DFT (PBEsol) predicts that NpPd5Al2 [No. 139] (remark: not the ground state) has a unit cell dimension a of 4.111 angstrom and a lattice parameter c of 14.80 angstrom.
HSE06 hybrid DFT predicts that MnCr2TeO8 [No. 65] (remark: not the ground state) has an electronic DOS in a window of about ±0.4 eV centered on the Fermi energy of 0.005 states/eV per atom and a maximum local spin moment of 2.878 μB.
r2SCAN meta-GGA gives PtNi3(11-20) [No. 166] (5.2 Å film) (remark: doubtful: the cell isn't fully relaxed) a specific surface energy of 2.2 J/m^2.
HSE12s+SOC predicts that Ca3Ag2(100) [No. 127] (8.0 Å film) has a computed VBM–CBM gap of 0.0 eV.